Calculated properties

Crystal; Case; Functional; Remark; Outward normal displacement of Cl at t = 10.3 fs [angstrom]; Outward normal displacement of Cl at t = 20.8 fs [angstrom]; Outward normal displacement of Cl at t = 32.8 fs [angstrom]; Outward normal displacement of Cl at t = 46.3 fs [angstrom]; Outward normal displacement of Cl at t = 62.8 fs [angstrom]; Outward normal displacement of Cl at t = 80.8 fs [angstrom]
clean amorphous InGaZnO4 after addition of HCl at 6.0 nm⁻²; recoil ejection of Cl from the surface, individual trajectory of chlorine recoiling perpendicularly outward from 0.59 Å below the slab's highest atom, initial kinetic energy 5.093 eV, 1 Cl–Zn bond to the surface, 0 K, 1.16 nm² cell; r2SCAN molecular dynamics; a learned potential made the glass; 0.53; 1.03; 1.54; 2.03; 2.54; 3.01